First-principles data

Formula  Symmetry  Theory  Remark  Magnetic moment [Bohr magnetons per atom]
HfO2  Pbcn  r2SCAN  -  0.0
NaAu<sub>3</sub>Ga<sub>2</sub>Al<sub>2</sub>S<sub>8</sub>  Pbam  r2SCANh  -  0.0
Rb<sub>2</sub>CN<sub>2</sub>  Immm  r2SCAN+rVV10  -  0.0
CuCl2  Pbam  r2SCAN+rVV10  the magnetic order is undecided  0.0
BaMo<sub>3</sub>S<sub>3</sub>  P6<sub>3</sub>/m  r2SCAN  -  0.0
Ge<sub>3</sub>OF<sub>4</sub>  P2<sub>1</sub>3  r2SCAN+rVV10  -  0.0
HgScO<sub>2</sub>  R-3m  PBEsol  -  0.0
HfTiNb<sub>4</sub>O<sub>8</sub>N<sub>4</sub>  Pc  HSE06  -  0.0
SbAsSe<sub>3</sub>  P3m1  r2SCAN+rVV10  -  0.0
Cu<sub>3</sub>ScGa<sub>2</sub>O<sub>6</sub>  C2/m  r2SCAN+U  -  0.0
Re6IrPt  P-6m2  r2SCAN  -  0.0
TlLa<sub>2</sub>I<sub>2</sub>  R-3m  r2SCAN  -  0.0
Zr(CN<sub>2</sub>)<sub>2</sub>  Pbcn  r2SCAN+rVV10  -  0.0
Bi<sub>2</sub>Se<sub>2</sub>S  Pnma  r2SCAN  -  0.0
Y<sub>3</sub>NiRh<sub>2</sub>  Cmcm  r2SCAN  -  0.0
Fe<sub>4</sub>CoGa  P4/mmm  r2SCAN  -  2.0
Au<sub>2</sub>CdP<sub>8</sub>  P2<sub>1</sub>/c  r2SCAN  -  0.0
K2TlCo8Te8  P4/mmm  r2SCAN  -  0.0
Ba2ZnN2  I4/mmm  HSE06  -  0.0
PtI<sub>2</sub>  R-3  HSE06+D3  -  0.0
AgMg<sub>2</sub>InS<sub>4</sub>  Cm  r2SCAN  -  0.0
In<sub>15</sub>AlO<sub>24</sub>  Aea2  r2SCAN  -  0.0
Tm<sub>6</sub>BiO<sub>12</sub>  R-3  r2SCAN  4f moments left out  0.1
NaBC<sub>5</sub>  P-6m2  HSE06  -  0.0
Sm<sub>3</sub>RhO<sub>7</sub>  Cmcm  r2SCAN  4f moments left out; the magnetic order is undecided  0.2
Ta<sub>3</sub>In<sub>5</sub>Pb<sub>2</sub>Bi<sub>5</sub>  P4/nmm  r2SCAN  -  0.0
BaPbLa<sub>2</sub>Ga<sub>2</sub>O<sub>8</sub>  P2/m  r2SCAN  -  0.0
CaTa<sub>2</sub>O<sub>6</sub>  P-3  r2SCAN  -  0.0
MgB<sub>2</sub>N<sub>2</sub>  R-3m  r2SCAN+rVV10  -  0.0
BaV<sub>4</sub>O<sub>9</sub>  P4/n  r2SCAN+U  -  0.0
Sc<sub>2</sub>Pt<sub>2</sub>BiSb  F-43m  HSE06  -  0.0
AlIr<sub>5</sub>V<sub>6</sub>O<sub>24</sub>  Imm2  r2SCAN+U  -  0.0